formula & space group & functional & result & experimental value \\
\hline
2H-niobium(IV) selenide & - & optB86b-vdW & density ρ 6.45 g/cm^3; density of states at the Fermi level 0.947 per eV per atom & density 6.3 g/cm³ (2H) \\
LiBH4 & R3m & r2SCAN & density ρ 0.66 g/cm^3; cohesive energy (E$_{coh}$) 3.19 eV/atom & LiBH4 (Pnma): density 0.666 g/cm³ \\
Heusler Ru$_{2}$ZrSn & - & PBE & density ρ 10.10 g/cm^3; cohesive energy (E$_{coh}$) 6.29 eV/atom; density of states at the Fermi level 0.05 per eV per atom & - \\
barium hexafluorostannate & R$\bar{3}$, #148 & r2SCAN+rVV10 & density ρ 5.41 g/cm^3; energy relative to competing phases -121 meV/atom; cohesive energy (E$_{coh}$) 4.80 eV/atom & - \\
Ta$_{4}$RhB$_{4}$ & Immm, #71 & PBE & density ρ 13.70 g/cm^3; energy relative to competing phases 40 meV/atom; cohesive energy (E$_{coh}$) 7.77 eV/atom; density of states at the Fermi level 0.57 per eV per atom & - \\
MnRhIr$_{2}$Si$_{2}$ & P2$_{1}$/m, #11 & r2SCAN & density ρ 11.91 g/cm^3; cohesive energy (E$_{coh}$) 6.09 eV/atom; density of states at the Fermi level 0.41 per eV per atom & - \\
CsIrO$_{4}$ & C2/c, #15 & r2SCAN & density ρ 5.11 g/cm^3; cohesive energy (E$_{coh}$) 4.18 eV/atom & - \\
TlFeCl$_{4}$ & Cm, #8 & r2SCAN+U+rVV10 & density ρ 4.17 g/cm^3; energy relative to competing phases 61 meV/atom & - \\
RhTeCl & P$\bar{3}$m1, #164 & r2SCAN+rVV10 & density ρ 6.32 g/cm^3; energy relative to competing phases 17 meV/atom; cohesive energy (E$_{coh}$) 3.90 eV/atom & - \\
CaPtO3 & R-3 & vdW-DF3-opt2 & density ρ 7.37 g/cm^3; energy relative to competing phases 81 meV/atom & - \\
NiS$_{2}$O$_{7}$ & P2$_{1}$, #4 & PBE & density ρ 2.88 g/cm^3; energy relative to competing phases -42 meV/atom; cohesive energy (E$_{coh}$) 4.39 eV/atom & - \\
BaBeF4 & Pnma & r2SCAN & density ρ 4.49 g/cm^3; energy relative to competing phases -98 meV/atom; cohesive energy (E$_{coh}$) 5.50 eV/atom & - \\
TiW$_{4}$C$_{5}$ & R$\bar{3}$m, #166 & r2SCAN & density ρ 13.51 g/cm^3; energy relative to competing phases 50 meV/atom; cohesive energy (E$_{coh}$) 7.76 eV/atom; density of states at the Fermi level 0.15 per eV per atom & - \\
Gd$_{2}$MnFeO$_{6}$ & P2$_{1}$/c, #14 & r2SCAN+U+rVV10 & density ρ 7.56 g/cm^3; energy relative to competing phases 18 meV/atom & - \\
sodium metaantimonite & I$\bar{4}$, #82 & PBE & density ρ 3.20 g/cm^3; energy relative to competing phases 95 meV/atom; cohesive energy (E$_{coh}$) 3.90 eV/atom & - \\
Sc$_{12}$Co$_{4}$Ru$_{3}$ & Immm, #71 & r2SCAN & density ρ 5.02 g/cm^3; energy relative to competing phases 167 meV/atom; cohesive energy (E$_{coh}$) 4.73 eV/atom; density of states at the Fermi level 0.80 per eV per atom & - \\
K2NaAlBi2 & Ibam & r2SCAN+rVV10 & density ρ 4.50 g/cm^3; energy relative to competing phases -50 meV/atom; cohesive energy (E$_{coh}$) 2.46 eV/atom & - \\
ThRu$_{2}$B$_{2}$ & Fddd, #70 & PBEsol & density ρ 10.41 g/cm^3; density of states at the Fermi level 0.30 per eV per atom & - \\
Sr$_{3}$Co$_{2}$O$_{6}$ & Imm2, #44 & r2SCAN+U & density ρ 5.29 g/cm^3; energy relative to competing phases 8 meV/atom & - \\
Nb$_{3}$Ni$_{12}$Rh$_{8}$B$_{6}$ & Fm$\bar{3}$m, #225 & r2SCAN & density ρ 9.61 g/cm^3; energy relative to competing phases -5 meV/atom; cohesive energy (E$_{coh}$) 5.79 eV/atom; density of states at the Fermi level 0.54 per eV per atom & - \\
CaCu$_{3}$Ge$_{4}$O$_{12}$ & Im$\bar{3}$, #204 & r2SCAN & density ρ 6.30 g/cm^3; energy relative to competing phases 45 meV/atom; cohesive energy (E$_{coh}$) 4.81 eV/atom & - \\
ZrFe$_{4}$Co$_{6}$Au & P4/mmm, #123 & PBE & density ρ 9.47 g/cm^3; energy relative to competing phases 53 meV/atom; cohesive energy (E$_{coh}$) 5.03 eV/atom; density of states at the Fermi level 0.40 per eV per atom & - \\
Cs$_{2}$HfS$_{3}$ & C2/m, #12 & r2SCAN & density ρ 3.94 g/cm^3; cohesive energy (E$_{coh}$) 4.45 eV/atom & - \\
lithium cyanide & Pnma, #62 & PBE & density ρ 1.00 g/cm^3; energy relative to competing phases 302 meV/atom; cohesive energy (E$_{coh}$) 5.18 eV/atom & density 1.0755 g/cm³ (orthorhombic) \\